compound	functional	remark	ΔE per atom for adding monolayer 2 from unstrained bulk metal [eV]
rhenium film strained to the in-plane lattice constant of bare cubic TaN(100)	r2SCAN+rVV10	this method missed its lab check on wetting; depends on the slab's thickness, as the crystal is unstable; includes a change of the substrate itself; a soft, vacancy-free slab, unlike the real crystal	-0.55